Task: estimate the BLYP result for Cu4Hg2SiGeS4Se4 (P1) (remark: doubtful: the gap is so narrow that the bands may be crossed or inverted).
Answer: calculated smallest direct gap 0.123 eV

Q: What does hybrid DFT (HSE06) give for TiRhCoGa (F-43m) (remark: not the ground state)?
A: The elastic constant C44 is 120.2 GPa, the largest spin moment on one atom is 1.631 μB, the Poisson's ratio (Hill average) is 0.284, the longitudinal speed of sound in a polycrystal is 5.920 km/s, the transverse speed of sound in a polycrystal is 3.251 km/s and the elastic Debye temperature is 453.0 K.

Task: estimate the DFT (PBEsol) result for hexagonal Pt5Yb (P6/mmm, hexagonal) (ε_[0001] = +0.8%, uniaxial) (remark: doubtful: two programs disagree under PBEsol).
Answer: density of states within about 0.2 eV of the Fermi level 0.586 states/eV per atom

Q: What does DFT (r2SCAN) give for orthorhombic Al2Au2InP5 (C2221, orthorhombic) (same cell size and shape as InGa2Al2P5)?
A: The density of states within about 0.4 eV of the Fermi level is 0.389 states/eV per atom.

Task: estimate the PET-OMat-S+D3(BJ) (machine-learned potential) result for LaYH2I4 (C2/m).
Answer: bulk modulus 28 GPa

Q: What does DFT (r2SCAN) give for Co2Cu3 (R-3m)?
A: The lattice constant a is 2.500 Å, the lattice constant c is 30.91 Å, the density is 9.187 g/cm³ and the mean distance to the nearest neighbour is 2.467 Å.

Task: estimate the hybrid DFT (HSE06) result for CrCo2Ir2ZnGa2 (P4mm).
Answer: density of states within about 0.2 eV of the Fermi level 0.497 states/eV per atom, spin polarisation near the Fermi level 28.20 % and largest spin moment on one atom 2.999 μB

Q: What does r2SCAN+D3(BJ)-ATM give for triclinic C8H10BrNO (P-1, triclinic)?
A: The electron effective mass is 2.85 electron masses.